1. NbTa3N4 [Imm2, No. 44]: DFT-r2SCAN lattice parameter a 2.944 Å, b 11.54 Å, length of lattice vector c 5.099 Å, volumetric mass density 13.26 g/cm3, mean distance to the closest neighbouring atom 2.225 Å, smallest first-neighbour distance of niobium 2.236 Å